beta-Ga2O3 (C2/m), Cr on Ga's site, charge 0, spin 3/2, on the Ga site with 6 O at a mean 2.00 Å, about Cs symmetry, nucleus: Cr with 6 O at 1.96 to 2.04 Å, part of the defect and with the most spin; r2SCAN on HSE06 geometries; net spin within the atom's Voronoi cell 2.815 electrons
dried amorphous SiO2, with strained, exposed Si and 1.4 free OH per nm², reaction HfCl4 → HfCl3* + Cl* at a full inhibitor layer of butanethiol (bound by BuSH → C4H9S* + H*; 0.7 per nm²), 1.45 nm² cell, gas at 10 Pa; transition-state theory on rev-vdW-DF2//r2SCAN+rVV10 (remark: not checked against measurements; from a constrained structure, not a true saddle; one patch of a glass that a learned potential made; the slab has a lower form; with estimated vibrations); log10 of the rate constant from the adsorbed state in s⁻¹ at 250 °C 12.0
amorphous InGaZnO4 (cooled at 270 K/ps), In atom (bonded to 5 O; 3.44 Å from the defect) at interstitial H (charge +1; as a hydroxyl; nearest metals Ga at 2.5 Å, Zn at 2.5 Å, Ga at 2.7 Å, Ga at 3.4 Å and In at 3.4 Å); HSE06 on r2SCAN geometries (remark: such values missed their lab check, which had only other elements; a learned potential made the glass); quadrupole coupling constant C_Q of ¹¹⁵In 198 MHz
extra Li atom in borosilicate glass with four B to 15 Si, Fermi level at mid-gap; DD-PBE0 on r2SCAN geometries (remark: not checked against measurements; the glass is a bond-switching model); energetically favoured charge state 1 e
aqueous equilibrium [Fe(H2O)6]³⁺ + C2H4O7P2⁴⁻ ⇌ [Fe(C2H5O7P2)(OH)(H2O)3]⁻ + 2 H2O, ligand, in any protonation state: 1-hydroxyethane-1,1-diphosphonate; ωB97M-V/C-PCM//B3LYP-D4 with no outer waters (remark: the same calculation in ωB97M-V/SMD missed its lab check); log10 of the stability constant at 25 °C 83.4
rutile-phase TiO2, (100) film strained 25% of the way to the lattice of RhO2, space group Pnnm, the ideal rutile cell's axes; DFT-LDA (remark: the same calculation in r2SCAN+rVV10 missed its lab check; functionals disagree on whether it's polar; r2SCAN+rVV10 missed a lab check of how strain shifts anatase's soft mode; undoped rutile TiO2 comes out much too soft); soft-mode frequency (E ∥ a) 117 cm-1; ω_soft (E ∥ b) 121 cm-1; soft phonon frequency for polarization along c 91 cm-1; fractional soft-mode contribution to ε_ion along a 0.98; soft-mode share of the b-axis lattice permittivity 0.98; relative weight of the soft mode in the phonon part of the permittivity (E ∥ c) 1
(Sc, Nb) co-doped monoclinic HfO2 (P21/c) with 12.5% Sc and 12.5% Nb on the cation sites, stress-free, one quasi-random Hf24Sc4Nb4O64 cell; HSE06 hybrid DFT (remark: not checked against measurements); smallest pseudocubic lattice constant 5.100 Å; intermediate pseudocubic lattice constant 5.149 Å; longest cell edge in the pseudocubic setting 5.283 Å
InAl7N8 (Cm), W on Al's site, an ordered alloy, on the 4b site with 4 N neighbours at a mean 1.90 Å; HSE06 hybrid DFT; distance between W and its nearest neighbor N in the +3 charge state 1.85 Å; tungsten displacement from the lattice site in the +3 charge state 0.05 Å; distance between W and its nearest neighbor N in the +2 charge state 1.89 Å; tungsten displacement from the lattice site in the +2 charge state 0.09 Å; distance between W and its nearest neighbor N in the +1 charge state 1.98 Å; tungsten displacement from the lattice site in the +1 charge state 0.18 Å
gaseous Mg(NH2)(NEtMe), name: amido(ethylmethylamido)magnesium; binary-encounter-Bethe (BEB) theory on Hartree-Fock orbitals with an ωB97M-V threshold (remark: not checked against measurements); k_ion (Maxwellian electrons, kBT = 2 eV) 8.6e-16 m³/s; k_ion (Maxwellian electrons, kBT = 3 eV) 4.9e-15 m³/s; k_ion (Maxwellian electrons, kBT = 5 eV) 2.6e-14 m³/s; k_ion (Maxwellian electrons, kBT = 10 eV) 1.2e-13 m³/s
transition state of the gas-phase reaction HfCp2Cl2 + Si(NH2)3 → HfCp2Cl + SiCl(NH2)3, doublet path; second reactant: a molecular model of a K centre, which is a threefold Si with an unpaired electron; surface modeled: silicon nitride; ωB97X-D3(BJ); abs(ν_imag) 353 cm-1; bond length d_Hf–Si of the additional bond between the two reacting species 4.19 Å; bond order (Mayer) of the additional Hf···Si bonding interaction between the reactants 0.18; sum of Hirshfeld charges on the atoms of the first reactant -0.03 e; excess of spin-up over spin-down electrons on the first reactant's atoms 0.42
interstitial F at the (103)[010] symmetric tilt grain boundary in C11b MoSi2, one solute atom per 0.99 nm²; RPBE (remark: not checked against measurements); most negative segregation energy from an interstitial site in bulk MoSi2 (negative if segregation is favoured) -1.56 eV
intermediate minimum on the potential energy surface for the gas-phase ligand exchange Ga(CH3)3 + Al(C2H5)3 → Ga(C2H5)(CH3)2 + Al(C2H5)2(CH3), singlet, with both the old and the new bonds; ωB97X-D3(BJ); ΔS(298 K, 1 bar) relative to separated reactants -207.7 J/(mol K); bond length d_Ga–Al of the additional bond between the two reacting species 2.53 Å; bond order (Mayer) of the additional Ga···Al bonding interaction between the reactants 0.23; sum of Hirshfeld charges on the atoms of the first reactant 0.02 e
reactant complex (RC) for the ligand-exchange reaction Ir(CH2CHCH2)(CO)3 + AlCl3 → IrCl(CO)3 + Al(CH2CHCH2)Cl2 in the gas phase, singlet; PW6B95-D3(BJ)//ωB97X-D3(BJ) (remark: not checked against measurements); relative enthalpy ΔH at 298 K (isolated reactants taken as zero) -106.1 kJ mol⁻¹
bare p(2x2) Si(100) slab with buckled Si–Si dimers, band of the symmetric C-H stretch of CH3 bonded to N (2 modes per cell) at the reacting site after the step SiMe3(NMe2) → SiMe3* + NMe2*, 1.2 nm² cell; r2SCAN+rVV10 (remark: the product may have lower forms); average length of the stretching bonds 1.099 Å; longitudinal interatomic force constant (Cartesian IFC) of the bond 27.9 eV/Å²
amorphous indium gallium zinc oxide with an atomic ratio of In:Ga:Zn = 5:1:3, Ga atom (bonded to 4 O; 3.81 Å from the defect) at an O vacancy (charge 0; the missing O was bonded to 3 In and 1 Zn; nearest metals Zn at 1.6 Å, In at 2.0 Å, In at 2.2 Å, In at 2.4 Å and In at 3.6 Å); LAK on r2SCAN geometries (remark: such values missed their lab check; a learned potential made the glass; it may ionize in a larger cell); C_Q(⁷¹Ga) 14.0 MHz
cyclo[C(CH2)CHCHCHCH] adsorbed on Sc/Si-terminated ScSi(010) (axes c < a < b); rev-vdW-DF2 (remark: this method missed its lab check); energy of adsorption (negative = exothermic) -3.12 eV; formation energy referenced to gas-phase CH4 and H2 4.72 eV
the gas-phase dissociation Mg(iPr)Cl⁺ → Mg(iPr)⁺ + Cl; ωB97M-V//ωB97X-D3(BJ) (remark: not checked against measurements); dissociation energy at 0 K 3.12 eV
TiSi (Pnma, orthorhombic), random distribution of Si on the Ti sublattice, 6.2 per 100 lattice sites, or 12% of the Ti sites; DFT (PBEsol) (remark: many defects may have changed form on relaxing); DOS at EF 0.46 states/(eV atom)
amorphous indium gallium zinc oxide with an atomic ratio of In:Ga:Zn = 4:2:3, O atom (bonded to 2 In and 1 Ga; 3.76 Å from the defect) at an O vacancy holding one H (charge -1; as H on metal; the missing O was bonded to 1 In, 1 Ga and 1 Zn; nearest metals Zn at 1.8 Å, In at 1.8 Å, In at 2.8 Å, In at 2.9 Å and Ga at 3.1 Å); r2SCAN meta-GGA (remark: such values missed their lab check; a learned potential made the glass; metals trap two of the electrons, and in HSE06 such forms are almost never as stable as charge +1); ¹⁷O quadrupole coupling constant (C_Q) 6.13 MHz; quadrupolar asymmetry 0.45
gas-phase reaction GaMe2Cl + HF → GaMeFCl + CH4; transition-state theory on r2SCAN-D4//PBE0-D3(BJ) (remark: not checked against measurements; the barrier from the reactants' complex may be much higher); log10 of the effective first-order rate constant in s⁻¹ for 100 Pa of coreactant at 200 °C 1.0; log10 of the effective first-order rate constant in s⁻¹ for 100 Pa of coreactant at 300 °C 1.4; log10 of the effective first-order rate constant in s⁻¹ for 100 Pa of coreactant at 400 °C 1.6
an isolated pair of neutral Cr and Sb atoms, lowest electronic state found, head-on collision, by centre-of-mass energy; scalar-relativistic PBE0 (remark: not checked against measurements); r_min(E = 1 eV) 1.991 Å; r_min(E = 3 eV) 1.873 Å; r_min(E = 10 eV) 1.662 Å; r_min(E = 30 eV) 1.412 Å; r_min(E = 100 eV) 1.124 Å; r_min(E = 300 eV) 0.857 Å
SiH + Cl channel of gas-phase SiHCl dissociation; r2SCAN-D4//ωB97X-D3(BJ) (remark: not checked against measurements); bond cleavage energy at 0 K 4.41 eV
Li2PdIn (F-43m, cubic), averaged over orientations, single crystal with fully diffuse surfaces; PBEsol + a Boltzmann size-effect model (remark: not checked against measurements; its bulk resistivity comes from a calculation that missed its lab check); resistivity of a 5 nm wide square wire at 295 K 25.2 micro-ohm cm; resistivity of a 10 nm wide square wire at 295 K 16.5 micro-ohm cm; resistivity of a 20 nm wide square wire at 295 K 12.1 micro-ohm cm; resistivity of a 50 nm wide square wire at 295 K 9.57 micro-ohm cm
reaction Mo((CH3)3CN)2(HN(CH3)2)N* → Mo((CH3)3CN)2N* + HN(CH3)2* on Mo/N-terminated β-Mo2N(001); harmonic transition-state theory on rev-vdW-DF2 (remark: this method missed its lab check on barriers; the program warned about an electronic state); log10 k_fwd (s⁻¹) at 200 °C 9.4; log10 k_fwd (s⁻¹) at 300 °C 9.9; log10 k_fwd (s⁻¹) at 400 °C 10.2; lg(k_rev/s⁻¹) at 300 °C, site-normalised, unit coverages 3.2
a bilayer of H-WSTe (S-W-Te from the bottom) on WSe2 sliding from AbA BcB to AbA CaC stacking, sites lettered from the bottom, anions in capitals, strained to a common lattice; optB86b-vdW (remark: not checked against measurements); in-plane lattice parameter a 3.320 Å; change in the electrostatic potential step (top vacuum minus bottom vacuum) 138.4 mV; switchable 2D polarization (half the absolute change in out-of-plane dipole moment per unit area) 0.613 pC/m
RhAl(110) (CsCl prototype) with randomly placed, subsequently annealed O atoms at an areal density of 4.0 per nm², mean of 2 samples, 100 Å² surface cell; LAK + Boltzmann transport (remark: the same calculation in r2SCAN missed its lab check on pure metals; a wider cell would probably scatter more); fraction of drift momentum lost in surface scattering, 1 - p (0 if specular) 0.531; excess resistivity × film thickness per surface, thick-film limit, mean over current directions 15.55 μΩ cm nm; (ρ_film − ρ0)·t/2 for a thick film with two identical surfaces, j ∥ [001] 20.27 μΩ cm nm; (ρ_film − ρ0)·t/2 for a thick film with two identical surfaces, j ∥ [1-10] 10.84 μΩ cm nm
TiN(111), with a full layer of O in the places of the next N, and H on one O in three, carrying the product of Mo(CO)6 → Mo(CO)5* + CO, reaction Mo(CO)5* + H2 → Mo(CO)5(H2) (which leaves the surface), 0.93 nm² cell, gas at 10 Pa; transition-state theory on rev-vdW-DF2//r2SCAN+rVV10 (remark: not checked against measurements; a structure isn't fully relaxed; the precursor's own reaction is doubtful); log10(r_net / s⁻¹) per site at 150 °C, competing reactions neglected -5.2; log10(r_net / s⁻¹) per site at 250 °C, competing reactions neglected -3.5; log10(r_net / s⁻¹) per site at 350 °C, competing reactions neglected -2.3; log10(r_net / s⁻¹) per site at 450 °C, competing reactions neglected -1.4
Cr3Si-type Nb3Pt, r2SCAN structure; r2SCAN + SOC + Boltzmann transport with a constant mean free path (remark: the same calculation in r2SCAN missed its lab check; the lattice has imaginary phonons at 295 K in one or more functionals; the mean Hall coefficient's sign depends on the scattering that is assumed); low-field ordinary Hall constant at 295 K (positive if hole-like) 0.118 ×10⁻¹⁰ m³/C
isolated neutral As–Kr atom pair, lowest electronic state found, relative to the separate atoms; scalar-relativistic MP2 (remark: not checked against measurements); interaction energy ΔE_int at 0.6 Å 1080.7 eV; interaction energy ΔE_int at 0.7 Å 601.0 eV; interaction energy ΔE_int at 0.8 Å 356.8 eV; interaction energy ΔE_int at 0.9 Å 225.4 eV; interaction energy ΔE_int at 1 Å 148.6 eV; interaction energy ΔE_int at 1.1 Å 100.2 eV
F-doped Ti(0001) (one substitutional dopant, site 4.5 Å below the surface), F relaxes off the site; rev-vdW-DF2 (remark: this method missed its lab check on pure metals; magnetic, but relaxed without spin); energy to replace one titanium atom with fluorine, referred to gaseous HF less half a molecule of H2 and to solid titanium 0.32 eV
Ta2AlC MAX phase; RPBE + Boltzmann transport (remark: the same calculation in r2SCAN missed its lab check); phonon-limited electrical resistivity along a at 673 K 27.7 micro-ohm cm; electron-phonon resistivity at 673 K along [001] 136 micro-ohm cm; directionally averaged electron-phonon resistivity at 673 K 37.7 micro-ohm cm
the reaction Al(CH3)I* → AlI* + CH3* on Mo(110); optB88-vdW//rev-vdW-DF2 (remark: this method puts whole depositions too far uphill; an adsorbate has partly split; a pose with a barely broken bond is lower); energy of reaction with all species adsorbed separately 0.15 eV